Hg6 S6 Ti1 V2 (R-3)
functional: r²SCAN
formation energy from the elements: -0.70 eV per atom